DFT results

compound; method; remark; result
amorphous Si60Bi25Hf15 oxide; r2SCAN with HSE06's shift; a learned potential made the glass; "calculated Tauc gap 4.578 eV; refractive index at 633 nm 1.779"
a-GeSeS (atomic ratio Ge:Se:S = 32:44:24); r2SCAN+rVV10; a learned potential made the glass; "mean Born charge (Ge) 2.40 e; mean Born charge (S) -1.35 e; mean Born charge (Se) -1.01 e"
a-Sn22.1Ga6.9Si5.5O65.5; r2SCAN with HSE06's shift; a learned potential made the glass; "calculated Tauc gap 2.657 eV; refractive index at 633 nm 1.951"
amorphous Si50Al29Hf21 oxide; r2SCAN+rVV10; "a learned potential made the glass; this method failed its lab check; its conductivities tend to be low"; "Allen-Feldman thermal conductivity (100 K) 0.353 W/(m K); Allen-Feldman thermal conductivity (150 K) 0.498 W/(m K); Allen-Feldman thermal conductivity (200 K) 0.606 W/(m K); Allen-Feldman thermal conductivity (250 K) 0.686 W/(m K); Allen-Feldman thermal conductivity (400 K) 0.831 W/(m K); Allen-Feldman thermal conductivity (500 K) 0.883 W/(m K)"